With DFT (r2SCAN), we obtain for an O atom (bonded to 2 In, 1 Ga and 1 Zn; 2.02 Å from the defect) at interstitial H (charge -1; as a hydroxyl; nearest metals Ga at 2.4 Å, Zn at 2.5 Å, Ga at 2.6 Å, Zn at 2.6 Å and Zn at 3.0 Å) in amorphous InGaZnO4 of low density (5.24 g/cm³) (remark: not checked against measurements; a learned potential made the glass; metals trap two of the electrons, and in HSE06 such forms are almost never as stable as charge +1; includes a lasting rearrangement of the glass; without the cell's charged background, about 0.2 eV higher per unit of positive charge; with the core hole its sign may differ) an initial-state O 1s binding-energy shift (relative to its element's mean in the defect-free film) of 0.30 eV and an initial-state O 1s binding-energy shift (relative to the same atom without the defect) of 0.21 eV.